First-principles data

[r²SCAN] NbMnP (P-62m): ρ_calc = 7.28 g/cm3, E_coh = 5.18 eV atom⁻¹, N(E_F) = 0.436 per eV per atom
[r2SCAN+U] CsMnCrI₆ (C2): ρ_calc = 4.47 g/cm3, energy relative to competing phases = 139 meV per atom
[r²SCAN] Sr₂IrO₄ (distrontium iridium tetroxide) (Cmce): ρ_calc = 7.37 g/cm3, E_coh = 5.35 eV atom⁻¹
[r²SCAN] ZnCoSe2 (P3m1): ρ_calc = 5.30 g/cm3, energy relative to competing phases = 18 meV per atom, E_coh = 3.37 eV atom⁻¹
[r²SCAN] Mg₂ScRuO₆ (P-1): ρ_calc = 4.42 g/cm3, energy relative to competing phases = 55 meV per atom, E_coh = 5.57 eV atom⁻¹
[PBE] ReC (rhenium monocarbide) (Pmma): ρ_calc = 12.00 g/cm3, energy relative to competing phases = 876 meV per atom, E_coh = 6.98 eV atom⁻¹, N(E_F) = 0.60 per eV per atom
[r2SCAN+U] Rb2Fe2O5 (C2/m): ρ_calc = 4.46 g/cm3, energy relative to competing phases = 88 meV per atom
[r²SCAN] Ruddlesden-Popper Ba2SnO4 (I4/mmm): ρ_calc = 6.60 g/cm3, energy relative to competing phases = -30 meV per atom, E_coh = 5.28 eV atom⁻¹ [experimental value: Ba2SnO4 (I4/mmm): density = 6.4 g/cm³ (nanostructure, experimental, nanocrystalline powder, hydrostatic in toluene)]